- Ca-doped tetragonal (P42/nmc) Hf0.5Zr0.5O2 with Ca on 6.25% of cation sites and compensating vacancies on 3.12% of O sites, in-plane lattice fixed to the polar phase's (001) plane at +2% biaxial strain, most stable orientation of this phase, one Hf15Zr15Ca2O62 special quasirandom structure: HSE06 on r2SCAN+rVV10 geometries (remark: not checked against measurements; the tetragonal cell is distorted, and is tetragonal only on average) calculated band gap (counting any defect levels) 5.61 eV
- substoichiometric polar Pca2_1 HfO2 with uncompensated oxygen vacancies occupying 3.12% of the O sublattice, (001) film at 0% biaxial strain, Hf32O62 cell, uniform polarization reversal with the polar and spacer layers swapping roles: HSE06 on r2SCAN+rVV10 geometries calculated band gap (at the transition state) 2.33 eV
- the 180° domain wall on (010) in polar orthorhombic (Pca21) ZrO2, with the tetragonal pattern reversed and the polar layers shifted by half a cell: HSE06 on r2SCAN+rVV10 geometries (remark: not checked against measurements) calculated band gap (of a single domain, on the supercell's k-mesh) 5.53 eV, calculated band gap (with the walls, on the supercell's k-mesh) 5.02 eV, valence band edge relative to a single domain's 0.39 eV, conduction band edge relative to a single domain's -0.13 eV
- wurtzite-structure AlN containing 16.7 at.% calcium and 16.7 at.% tin relative to total cations, fully relaxed, single Al32Ca8Sn8N48 SQS: r2SCAN meta-GGA (remark: the same calculation in HSE06 missed its lab check) calculated band gap (counting any defect levels) 1.39 eV